Simulation summary

* H-transfer step from adsorbed CH2CNHCH to the Ru(0001) surface, CH2CNHCH* → CH2CNHC* + H*: r2SCAN+rVV10//rev-vdW-DF2 (remark: not checked against measurements) surface reaction energy ΔE, each adsorbate in its own cell -0.33 eV
* the reaction MoHCp(CO)2* → MoCp(CO)2* + H* on Mo(110): r2SCAN+rVV10//rev-vdW-DF2 (remark: this method puts whole depositions too far uphill) surface reaction energy ΔE, each adsorbate in its own cell -0.42 eV